First-principles data

| crystal | space group | case | method | remark | lowest optical phonon frequency at Γ (imaginary shown as negative) [cm^-1] |
|---|---|---|---|---|---|
| VGeO₄ | I4̄ | - | MACE-MPA-0 (machine-learned potential) | doubtful: it relaxed to a cell whose proportions differ from the given one's by over 8% | 83.55 |
| Cu₂CdSnSe₄ | Pmm2 | - | PET-OMat-S (machine-learned potential) | - | 39.01 |
| La3PbB | Pm-3m | - | r2SCAN | - | -44.25 |
| Ag₅Al₄ | P1̄ | - | SevenNet-0 (machine-learned potential) | - | 49.93 |
| Ba₂Zn₂Sn | C2/c | - | SevenNet-0 (machine-learned potential) | - | 18.71 |
| Nb₅MnRh₄ | P4/mmm | - | PBEsol | - | 25.73 |
| YBrClI | P1̄ | - | PBEsol | - | 44.71 |
| C₁₀H₂₀N₆NiO₈S₂ | P1̄ | at 2 GPa | MACE-MPA-0+D3(BJ) (machine-learned potential) | - | 69.16 |
| ZrTa₅C₄ | P3m1 | - | HSE06 | - | -70.73 |
| InAl2N2Sb | Cm | - | PET-OMAD-S (machine-learned potential) | - | 54.34 |
| Ba2Ti2SnO8 | C2/m | - | rigid-ion Morse (force field) | - | -84.45 |
| Pt₃PdGe₄ | Pm | - | PBEsol | - | 61.11 |
| Ni3In2Sn3 | R-3m | - | HSE06 | - | -92.52 |
| Cu₂CdGeS₃Te | Cm | - | MACE-MPA-0 (machine-learned potential) | - | 50.28 |
| Ga₂PAs | Cm | (010) biaxial strain, ε = +3% | r2SCAN | - | 72.54 |
| CaGeTe₂ | P4/mmm | - | PET-OMAD-S (machine-learned potential) | - | -98.35 |
| PtAgRu₆ | P2/m | - | PBEsol | - | 71.47 |
| C₂H₂N₂S | Pnma | at 2 GPa | HSE06+D3(BJ) | - | 38.42 |
| HfZr3S6Se2 | R-3m | - | MACE-MPA-0+D3(BJ) (machine-learned potential) | - | 44.69 |
| Ta₅Ag₃ | C2/m | - | PET-OMat-S (machine-learned potential) | - | -27.17 |
| Rb₂GeSb₂ | Ibam | - | PBEsol | - | 38.75 |
| Y₆Ga₂N | Fm3̄m | - | MACE-MPA-0 (machine-learned potential) | - | 15.93 |
| Cs₂ReF₂I₄ | I4/mmm | - | PET-OMat-S (machine-learned potential) | - | -25.23 |
| Cs2MgSi | Cmcm | - | SOGGA | - | 37.44 |
| Sr₂Ag₂MgO₂Se₂ | I4/mmm | - | PET-OMat-S (machine-learned potential) | - | 41.40 |
| Ti₆InSn | Pm3̄ | - | SevenNet-l3i5 (machine-learned potential) | - | 65.91 |
| Nb3Mn5Co3Al | P3m1 | - | PBEsol | - | 111.2 |
| Al₁₀N₈AsP | C222 | - | PET-MAD-S 1.6 (machine-learned potential) | - | 122.7 |
| C₁₀HgMn₂O₁₀ | P1̄ | (010) biaxial strain, ε = +4.5% | r2SCAN+rVV10 | - | 43.23 |
| Cu2TiO4 | Fd-3m | - | MACE-MPA-0 (machine-learned potential) | - | 53.40 |
| MoW₃Co₈ | P4̄m2 | - | SevenNet-l3i5 (machine-learned potential) | - | 21.83 |
| Cu₂SiS₂Te | Imm2 | - | PET-OMAD-S (machine-learned potential) | - | 65.51 |